Calculations on the point defect Si_Al in theta-Al2O3 (minimum-energy configuration at every charge state) with r2SCAN (remark: not checked against measurements) yield a relaxation volume in charge state -1 with the Fermi level at the valence band maximum of 4.2 Å3, a relaxation volume in charge state -1 with the Fermi level at the conduction band minimum of -3.0 Å3, a slope of defect formation energy vs. (001) biaxial tensile strain, charge state -1, Fermi level at VBM of -12 meV/% and a rate of change of formation energy with axial tensile strain, stress applied along [100] only, charge -1, electron chemical potential at the valence band maximum of -64 meV/%.
Calculations on the (F_i + F_C) complex in 4H-SiC (4H polytype, charge +2, on the C site with 4 Si at 1.89 Å, atom: Si with 1 F at 1.80 Å and 3 C at 1.82 to 1.85 Å, 1.8 Å from the defect) with r2SCAN ΔSCF (remark: such values missed their lab check; the frozen core may make Si's shifts 10 to 20% too large) yield a silicon 2p core-electron binding energy minus its value at the same site in the defect-free lattice of 1.98 eV, a Si 2p core-level shift with respect to the site-averaged pristine bulk value of 1.96 eV, an initial-state Si 2p binding-energy shift with respect to the corresponding site in the pristine crystal of 1.83 eV and a screening contribution to the Si 2p binding-energy shift with respect to the corresponding site in the pristine crystal of 0.15 eV.